## monoclinic ZrO2 in No. 14, hafnium–yttrium defect pair (Hf_{Zr}–Y_{Zr}), charge -1, atom: O with 2 Zr at 2.14 to 2.22 Å, 1 Hf at 2.18 Å and 1 Y at 2.25 Å, 2.2 Å from the defect
PBEsol ΔSCF on r2SCAN geometries results
remark: such values missed their lab check
ΔEB(O 1s) relative to the same site in the perfect lattice: -0.26 eV
O 1s BE shift referenced to the mean over O sites in the pristine host: -0.03 eV